Computed values

* GeSeSn2Te2 [#156], (11-20) face, 6.5 Å film: PBE calculated band gap 0.55 eV
* Co4GeSi3 [R3], Ni substituting for Co (next to 6 Co, 1 Ge and 6 Si), 1 in 16: PBE (remark: doubtful: it includes the strain energy of another functional's geometry) substitution energy 0.05 eV
* AlGaIn4Se3Te3, atomically thin sheet: LDA (remark: doubtful) ionization energy 5.68 eV
* GaIn3Se2Te2 [#156], Te-site Bi (Bi_Te) (site 1 of 2), 1 in 8: LDA (remark: doubtful: it includes the strain energy of another functional's geometry) substitution energy 1.21 eV
* GeN2OSi [#4], (100) face, 4.8 Å film: PBE0@PBE calculated band gap 4.81 eV
* As3Ga4P [#215]: PBE longitudinal speed of sound in a polycrystal 5.029 km/s, transverse speed of sound in a polycrystal 2.989 km/s, elastic Debye temperature 346.6 K
* laurite (ruthenium disulphide), (001) face, 5.6 Å film: HSE06 ionization energy 5.69 eV
* cuprite copper(I) oxide, (111) face, 7.2 Å film: r2SCAN surface energy 0.99 J/m²